Calculated properties

gas-phase reaction Si(CH3)3(OCH3) + HOSiH2OSiH2OH → Si(CH3)3(OSiH2OSiH2OH) + CH3OH, second reactant: a molecular model of a pair of neighbouring silanols; surface modeled: silica; ωB97M-V//ωB97X-D3(BJ); Eckart transmission coefficient for the highest-energy transition state at 100 °C 1.1; Eckart transmission coefficient for the highest-energy transition state at 200 °C 1; Eckart transmission coefficient for the highest-energy transition state at 300 °C 1; Eckart transmission coefficient for the highest-energy transition state at 400 °C 1